First-principles data

When an O atom (bonded to 3 In and 1 Zn at 1.97 to 2.23 Å) in amorphous 3:1:2 indium-gallium-zinc oxide (quenched sample no. 4, free of defects) is calculated with DFT-r2SCAN (remark: such values missed their lab check; a learned potential made the glass), the ¹⁷O C_Q is 1.38 MHz and the asymmetry parameter η of the electric field gradient tensor is 0.51.

When a surface Al atom (bonded to 3 O, and to C of the adsorbate; 0.4 Å above the adsorbate-free surface's top heavy atom) beside intact adsorbed GaEt3 on Al2O3(0001) (α phase, clean surface) (adsorbed at a surface density of 0.73 × 10¹⁴ per cm²) is calculated with PBEsol ΔSCF on r²SCAN+rVV10 geometries (remark: its lab check passed, but had no case like this; its calibration, in a metal, may not carry over; at best metastable, as a reacted form is lower), the Al 2p3/2 core-electron binding energy (CEBE) from the adsorbate-free substrate's vacuum level on a scale anchored to one measured line is 78.25 eV.

We ran DFT-PBEsol on P randomly substituted for Ru in hexagonal Ru (P63/mmc) (3.1 defects per 100 lattice sites) and found that its density is 12.4 g/cc and its (V − V_perfect)/V_perfect at equal number of lattice sites (uncertainty ≥ 0.5 pp) is -0.3 %.

When the gas-phase dissociative electron attachment e⁻ + Rh(Me-amd)2 → Rh(Me-amd) + Me-amd⁻ (Me-amd: N,N'-dimethylacetamidinato) is calculated with PBE0-D3(BJ)//ωB97X-D3(BJ) (remark: not checked against measurements; a ground state's spin is unsure), the minimum energy thermochemically required for the reaction at 0 K is 2.41 eV.

When bis(ethylcyclopentadienyl)ruthenium adsorbed on a full inhibitor layer of HCOOH (bound by HCOOH + OH* → CHO2* + H2O; 1.4 per nm²) on methyl-terminated amorphous SiO2 with residual OH (2.8 Si-CH3 and 1.4 OH per nm²), a model of SiOCH (1.45 nm² slab cell, gas phase at 10 Pa) is calculated with transition-state theory on ωB97M-V//r²SCAN+rVV10 (remark: not checked against measurements; one patch of a glass that a learned potential made; the slab may have a lower form; with estimated vibrations), the base-10 logarithm of the equilibrium fractional coverage of the intact adsorbate at 250 °C, without reactions is -7.8.

When a substitutional nitrogen impurity (N_O) in low-density (5.24 g cm⁻³) amorphous InGaZnO4 (charge -1, as a nitride ion, with N bonded to Zn at 1.92 Å, Zn at 1.95 Å, In at 2.15 Å, In at 2.26 Å) is calculated with DFT-r2SCAN (remark: a learned potential made the glass), the highest local vibrational mode frequency of the defect (harmonic, frozen host) is 559 cm^-1 and the AIM charge q(N) of that atom is -1.48 e.

We ran DFT-PBEsol on the [3-31]-oriented step edge on the (110) face of molybdenum silicide MoSi2 (C11b structure, unreconstructed, one layer high, from the vicinal (5 4 -3) surface with terraces 10.2 Å wide, mean over the Mo atoms with 8 neighbours within 3.13 Å) and found that its atomic shift from the bulk-truncated position perpendicular to the vicinal plane (positive toward the vacuum) is -0.10 Å, its mean bond-length relaxation (d − d_bulk)/d_bulk is -1.2 % and its centre of the occupied d band (εd − EF) is -2.39 eV.

We ran RPBE//rev-vdW-DF2 on the reaction Ir(CH2CCH2)(CO)3* → Ir(CO)3* + CH2CCH2* on Si-terminated IrSi(011) (axes b < a < c) (remark: this method puts whole depositions too far uphill) and found that its ΔEr (each adsorbed species calculated separately) is -0.25 eV.